First-principles data

We ran HSE on a B1 LiCl(110) slab (5.4 Å film) and found that its electron affinity (EA) is 1.50 eV. When Mg2GeZnO4 [P2/m] is calculated with RPBE (remark: doubtful: it includes the strain energy of another functional's geometry), the alloy formation enthalpy from the Cmmm parent compounds Mg3ZnO4 and Ge3ZnO4 is 54.33 meV per atom. When the (11-20) surface of LuF3 [P-3m1] (7.7 Å film) is calculated with HSE06@PBE, the electron affinity (EA) is 1.59 eV. We ran SevenNet-l3i5 (machine-learned potential) on a neutral fluorine interstitial defect (F_{i}) in Ge2Si3 [R-3m] (30-atom cell, Si-rich) and found that its formation enthalpy is -1.24 eV.